4H-SiC (space group P63mc), Si on C's site, 4H polytype, charge +1, spin 1/2, on the quasi-cubic site of C, about C1 symmetry, nucleus: Si with 4 C at 1.88 to 1.91 Å, 4.8 Å from the atom with the most spin by PBEsol on HSE06 geometries (remark: rough, as it's sensitive to the k-mesh; the isotropic part lacks core polarization) → isotropic HFCC of ²⁹Si 3.86 MHz, A_dip(²⁹Si) (A∥ = A_iso + 2A_dip) -3.56 MHz
Si2N2O (space group Cmc21), Al on Si's site next to interstitial H, charge +1, spin 1/2, about C1 symmetry, nucleus: Al with 1 O at 1.68 Å and 3 N at 1.78 to 1.93 Å, part of the defect, 1.88 Å from the atom with the most spin by DD-PBE0 on HSE06 geometries (remark: the isotropic part lacks core polarization) → isotropic ²⁷Al HFCC -24.1 MHz, axial part b of the aluminum-27 hyperfine interaction (A∥ = A_iso + 2b) 0.52 MHz
CuAu-I GaAlAs2, B_i defect, ordered alloy, under the most favorable growth conditions for the defect, Δμ_B = -0.09 eV relative to the elemental phase by r2SCAN with HSE06 band edges (remark: a lower state may be missing; not checked against measurements) → formation energy in the +3 charge state with the Fermi level at the valence band maximum 3.32 eV, formation energy in the +2 charge state with the Fermi level at the valence band maximum 3.48 eV, formation energy in the +1 charge state with the Fermi level at the valence band maximum 3.23 eV, formation energy in the 0 charge state with the Fermi level at the valence band maximum 4.60 eV, formation energy in the -1 charge state with the Fermi level at the valence band maximum 5.62 eV, formation energy in the -2 charge state with the Fermi level at the valence band maximum 7.55 eV
gas-phase reaction Nb(OEt)5 + HF → NbF(OEt)4 + EtOH by transition-state theory on ωB97M(2)//PBE0-D3(BJ) (remark: not checked against measurements; the reactants first form a complex; a lower saddle may have been missed; the barrier from the reactants' complex may be much higher) → log10 of the pseudo-first-order rate constant in s⁻¹ at 100 Pa of co-reactant and 200 °C 5.2, log10 of the pseudo-first-order rate constant in s⁻¹ at 100 Pa of co-reactant and 300 °C 4.7, log10 of the pseudo-first-order rate constant in s⁻¹ at 100 Pa of co-reactant and 400 °C 4.3
gaseous SeH(SiMe3), name: hydrido(trimethylsilyl)selenium by B2GP-PLYP-D3(BJ)//ωB97X-D3(BJ) (remark: not checked against measurements; the ion is at best metastable) → adiabatic EA (anion relaxes to weakly associated fragments) -0.57 eV, VDE (anion optimizes to a loose complex of fragments) 1.65 eV
baddeleyite (zirconium dioxide), Al_i defect by r2SCAN with HSE06 band edges + a polaron self-interaction correction (remark: a lower state may be missing; a charge may not be stable) → no-phonon line energy for hole trapping by the defect in charge state +2 4.19 eV, lattice relaxation energy for hole capture by the +2 charge state 0.92 eV, ⟨ħω⟩ (h⁺ capture, initial q = +2) 75 meV, S (Huang–Rhys, lower bound) for h⁺ capture at q = +2 12.4, crossing-point barrier for nonradiative multiphonon hole capture by the center in charge state +2 2.88 eV, full width at half maximum of the emission band at 300 K for hole capture at charge +2 0.65 eV
amorphous SiO2 with 4.1 OH per 100 Å² of surface, reaction O-H* + RuO4 → O-RuO3(OH)* at a full inhibitor layer of butylphosphonic acid (bound by BuPO3H2 + OH* → PC4H10O3* + H2O; 3.4 per nm²), surface cell area 1.45 nm², p = 10 Pa by transition-state theory on rev-vdW-DF2//r2SCAN+rVV10 (remark: not checked against measurements; one patch of a glass that a learned potential made; the slab has a lower form; with estimated vibrations) → base-10 logarithm of the unimolecular rate constant from the adsorbed state in s⁻¹ at 250 °C -7.3
C15 ZrMo2 (space group Fd-3m), (110)-oriented single crystal, current direction [1-10], completely diffuse boundary scattering at the surfaces by r2SCAN + a Boltzmann size-effect model (remark: not checked against measurements; its bulk resistivity comes from a calculation that missed its lab check) → electrical resistivity as a 5 nm thin film at 295 K 23.1 μΩ-cm, electrical resistivity as a 10 nm thin film at 295 K 18.1 μΩ-cm, electrical resistivity as a 20 nm thin film at 295 K 15.4 μΩ-cm
AlH2I* dissociation to AlH2* + I* on the (110) face of the γ phase of TiAl, Al-terminated by rev-vdW-DF2 (remark: this method missed its lab check; a bond is so stretched that an adsorbate may be little more than its pieces) → E_a from the adsorbed reactant 0.40 eV
the gas-phase reaction IrCl(PF3)2 + H2 → IrH(PF3)2 + HCl by transition-state theory on ωB97M(2)//PBE0-D3(BJ) (remark: not checked against measurements; the saddle lies below the separated products; oxidative addition wasn't searched) → log10 of the pseudo-first-order rate constant in s⁻¹ at 100 Pa of co-reactant and 200 °C -4.5, log10 of the pseudo-first-order rate constant in s⁻¹ at 100 Pa of co-reactant and 300 °C -2.1, log10 of the pseudo-first-order rate constant in s⁻¹ at 100 Pa of co-reactant and 400 °C -0.5
clean W(110), reaction SiMe2(C2H4CF3)(NMe2) → SiMe2(C2H4CF3)* + NMe2* (SiMe2(C2H4CF3)(NMe2) = (dimethylamino)dimethyl(3,3,3-trifluoropropyl)silane), surface cell area 1.13 nm², p = 10 Pa by transition-state theory on rev-vdW-DF2//r2SCAN+rVV10 (remark: this method missed its lab check on sticking probabilities; a lower path may exist; crowded by its periodic images; with estimated vibrations) → base-10 logarithm of the unimolecular rate constant from the adsorbed state in s⁻¹ at 250 °C 6.2
SiH2OC(CH3)(CHC(CH3)(O))* on Si-terminated IrSi(011) (b < a < c setting) by rev-vdW-DF2 (remark: some starts fell apart, so it may be short-lived) → net QTAIM charge on the adsorbate -0.74 e, ΔΦ (after minus before adsorption) at one adsorbate per 1.57 nm² -0.13 eV, highest harmonic vibrational frequency of the adsorbate 3064 cm-1